First-principles data

GeSi7C8 (R3m)
functional: r2SCAN
net magnetic moment μ: 0.00 Bohr magnetons per atom